DFT results

We ran SCAN on SnCdO2 (No. 129) (lattice fixed to that of SnGeO2) (remark: doubtful) and found that its N(E) within ~0.2 eV of E_F is 0.120 states/eV per atom.
When ordered Zr0.5Ti0.5Si (No. 26) (-1.2% equibiaxial strain in (001)) is calculated with DFT (LDA), the N(E) within ~0.2 eV of E_F is 0.296 states/eV per atom.
When Zr3O (R-3c) (+1.5% uniaxial strain along [0001]) is calculated with AM05 (remark: doubtful), the N(E) within ~0.2 eV of E_F is 0.438 states/eV per atom.
When Ag2Cu3NiSn2 (Pm) is calculated with LDA (VWN), the N(E) within ~0.2 eV of E_F is 0.347 states/eV per atom.